amorphous SiO2 surface with an OH density of 4.1 nm⁻², reaction O-H* + Hf(NMe2)4 → O-Hf(NMe2)3* + HNMe2 (Hf(NMe2)4 = tetrakis(dimethylamido)hafnium) at a full inhibitor layer of 1,2,4-triazole (bound by triazole + OH* → C2H2N3* + H2O; 3.4 per nm²), simulation cell cross-section 1.45 nm² by optB88-vdW//r2SCAN+rVV10 (remark: not checked against measurements; a higher saddle may lie on the way; an unconfirmed saddle; one patch of a glass that a learned potential made; the slab has a lower form) -> ETS relative to the separated reactants -0.20 eV, surface reaction barrier starting from the adsorbed state 1.08 eV